At the r2SCAN+rVV10 level, a Xe atom (bonded to 2 F) of intact adsorbed XeF2 on amorphous HfO2 with 6.7 F atoms/nm² (coverage 0.84 per nm²) (remark: one small patch, and a learned potential made the glass; the surface is metastable, as it has a lower form; at best metastable, as a reacted form is lower) shows a smallest bonded Xe–F distance of 1.95 Å, a d_max(Xe–F) of 2.10 Å and a z − z(top heavy atom of the adsorbate-free surface) of 0.9 Å.